Simulation summary

Q: What does optPBE-vdW give for monoclinic CaMnF₆(100) in C2/m, No. 12 (3.9 Å thin film)?
A: The electron affinity χ is 5.8 eV.

Q: What does PET-OMAD-S (machine-learned potential) give for La substituting for Ta in D022 TaAl3 in I4/mmm (1 in 9)?
A: The substitutional energy is 1.9 eV.

Q: What does GGA-PBEsol give for the (10-10) surface of Y2Fe3Si in P63/mmc (13.2 Å film)?
A: The N(E) within ~0.2 eV of EF is 0.984 states/eV per atom and the spin polarization around the Fermi energy is -21.82 %.

Task: estimate the HSE result for orthorhombic CdZn₂STeSe in I2₁2₁2₁, No. 24.
Answer: average distance d_avg from Se to the 4 nearest atoms 2.593 Å

Q: What does r²SCAN give for Cu substituting for Pd (site 1 of 4) in MnPd9Ag2 in P4/mmm (1 in 18)?
A: The lattice constant a is 3.933 Å, the c-axis length is 11.72 Å, the mean dopant–neighbour distance over the 12 closest atoms is 2.714 Å and the volume change per atom is -0.793 %.

Q: What does GGA-PBEsol give for hexagonal KZnP(112̄0) in P6₃/mmc, No. 194 (4.0 Å thin film)?
A: The valence band maximum below the vacuum level is 3.2 eV.

Q: What does r²SCAN give for tetragonal TiPt₂Al(110) in P4/mmm, No. 123 (4.0 Å thin film)?
A: The average nearest-neighbor distance is 2.640 Å, the film thickness (nucleus to nucleus) is 2.229 Å and the min. internuclear distance is 2.619 Å.

Task: estimate the r2SCAN+SOC result for Hf substituting for Zr (next to 8 In, 1 Mg and 3 Zr) in MgZr5In6 in P-1 (1 in 10) (remark: doubtful: it includes the strain energy of another functional's geometry).
Answer: substitutional energy 0.4 eV

Task: estimate the GGA-PBEsol result for a manganese-on-cobalt substitution in orthorhombic BaGd₂CoO₅ in Immm, No. 71 (1/4 substitution).
Answer: N(E) within ~0.4 eV of EF 0.176 states/eV per atom, spin polarization around the Fermi energy -43.99 %, total spin moment per cell 66.77 μB and largest on-site spin moment 6.838 μB

Q: What does HSE give for a nickel-on-ruthenium substitution (site 1 of 3) in rhombohedral Ta₂Ru₃Si₂ in R3m, No. 160 (1/12 substitution)?
A: The calculated largest Eg near the Fermi energy is 0.680 eV and the calculated energy gap between occupied and unoccupied states is 0.000 eV.

Task: estimate the DFT-LDA result for tetragonal LaRuAsO(100) in P4/nmm, No. 129 (8.2 Å thin film) (remark: doubtful: it includes the strain energy of another functional's geometry).
Answer: surface formation energy 1.6 J m⁻²

Q: What does HISS give for cubic Ra₂PbTeO₆(110) in Fm3̄m, No. 225 (12.3 Å thin film)?
A: The calculated direct gap Eg,dir is 3.453 eV.